| Formula | Space group | Theory | Formation energy [eV/atom] |
|---|---|---|---|
| orthorhombic Sc3Rh4Si4 | Immm | r²SCAN | -1.09 |